DFT results

| Compound | Space group | Theory | Shear modulus G [GPa] | Young modulus [GPa] |
|---|---|---|---|---|
| Ba3Nb2O8 | R-3 | r2SCAN | 28 | 75 |
| Mn3Fe4V6O24 | P-1 | r2SCAN+U+rVV10 | 44 | 115 |
| HfZr2C3 | P-3m1 | r2SCAN | 179 | 428 |
| Bi3TaO7 | P-1 | r2SCAN+rVV10 | 34 | 85 |